{"formula": "SnSSe (Se-Sn-S from the top) on SnSe2 in the AbC BcA stacking", "case": "registry given bottom first, anions in caps, strained to a shared lattice constant a", "xc": "LDA", "remark": "not checked against measurements", "computed band gap [eV]": 0.24}
{"formula": "an SnS-type monolayer of PbSnSe2 (Sn and Se above, Pb and Se below)", "case": "relaxed from a polar start", "xc": "HSE06 on r2SCAN+rVV10 geometries", "remark": "not checked against measurements", "computed band gap [eV]": 1.57}